Simulation summary

Q: What does r2SCAN give for Al2GaAs3 (Cm, monoclinic) (ordered Cm structure with 44% unlike-atom pairs)?
A: The density is 4.223 g/cm^3, the average distance from each atom to its closest neighbor is 2.455 Å, the lattice parameter a is 13.31 Å, the unit cell dimension b is 4.014 Å, the length of lattice vector c is 11.34 Å and the angle between the a and c axes of the conventional cell is 115.2 °.

Task: estimate the PBE result for Au2Cu2TeSe (Amm2, orthorhombic).
Answer: density 8.890 g/cm^3, average distance from each atom to its closest neighbor 2.473 Å, unit cell dimension b 4.522 Å and avg. NN distance at the Cu site (2 neighbors) 2.405 Å

Q: What does PBEsol give for V2C (Fd-3m, cubic)?
A: The density is 5.876 g/cm^3, the average distance from each atom to its closest neighbor is 1.995 Å, the lattice parameter a is 8.016 Å and the avg. NN distance at the V site (3 neighbors) is 1.995 Å.
Experiment gives V2C (phase not stated) a density of 5.665 g/cm³ (X-ray).

Q: What does PBEsol give for antiperovskite Fe2Ni2N (P4/mmm, tetragonal)?
A: The density is 7.955 g/cm^3, the average distance from each atom to its closest neighbor is 2.003 Å, the lattice parameter a is 3.707 Å, the length of lattice vector c is 3.692 Å and the first-shell ⟨d⟩ at the Ni site is 2.508 Å.

Task: estimate the PBE result for Mn2Ga2Ca4O11 (P4/mmm, tetragonal) (remark: not the ground state).
Answer: density 4.433 g/cm^3, average distance from each atom to its closest neighbor 2.032 Å, lattice parameter a 5.375 Å, length of lattice vector c 7.594 Å and avg. NN distance at the Ga site (5 neighbors) 1.895 Å

Q: What does PBE give for ZrHfB2 (P4/mmm, tetragonal)?
A: The density is 8.380 g/cm^3, the average distance from each atom to its closest neighbor is 2.434 Å, the lattice parameter a is 3.444 Å, the length of lattice vector c is 4.867 Å and the avg. NN distance at the B site (6 neighbors) is 2.435 Å.

Q: What does PBEsol give for Au2Se3 (Fdd2, orthorhombic)?
A: The density is 9.228 g/cm^3, the average distance from each atom to its closest neighbor is 2.486 Å, the lattice parameter a is 11.67 Å, the unit cell dimension b is 14.41 Å, the length of lattice vector c is 5.401 Å and the first-shell ⟨d⟩ at the Se site is 2.504 Å.
In the lab, Au2Se3 (amorphous) shows a density of 4.65 g/cm³.

Q: What does LDA give for CoFeIrSi (F-43m, cubic)?
A: The density is 11.93 g/cm^3, the average distance from each atom to its closest neighbor is 2.474 Å, the lattice parameter a is 5.714 Å and the avg. NN distance at the Ir site (8 neighbors) is 2.474 Å.

Task: estimate the PBEsol result for Al3Ag3Ni2 (P4mm, tetragonal).
Answer: density 7.559 g/cm^3, average distance from each atom to its closest neighbor 2.571 Å, lattice parameter a 3.215 Å, length of lattice vector c 11.09 Å and first-shell ⟨d⟩ at the Ag site 2.701 Å

Q: What does PBE give for ScAl5N6 (R3)?
A: The density is 3.260 g/cm^3, the average distance from each atom to its closest neighbor is 1.917 Å, the lattice parameter a is 5.563 Å, the length of lattice vector c is 15.05 Å and the avg. NN distance at the Sc site (4 neighbors) is 2.083 Å.

Q: What does PBEsol give for GaScYN3 (Imm2, orthorhombic)?
A: The density is 5.765 g/cm^3, the average distance from each atom to its closest neighbor is 2.193 Å, the lattice parameter a is 3.196 Å, the unit cell dimension b is 4.662 Å, the length of lattice vector c is 9.494 Å and the avg. NN distance at the Ga site (6 neighbors) is 2.242 Å.

Task: estimate the PBEsol result for CrTiN2 (Fd-3m, cubic).
Answer: density 5.966 g/cm^3, average distance from each atom to its closest neighbor 2.062 Å and lattice parameter a 8.289 Å